vanadium manganese boride (VMnB) (space group Cmcm) | DFT-r2SCAN | cell volume per atom: 10.5 A^3/atom
CoAlB (space group Pmmm) | DFT-r2SCAN (remark: the magnetic order is undecided) | site magnetic moment (max.): 0.80 μB | volume magnetization μ0M: 0.00 T | Fermi-level spin polarization magnitude: 0.00 % | magnetic energy difference ΔE = E_other − EFM (lowest-energy other order): -2 meV per magnetic atom